crystal  space group  system  functional  mean atomic volume [Å3/atom]
Y2GeSiO7  Cm  +1% uniaxial strain along [001]  DFT (PBEsol)  13.5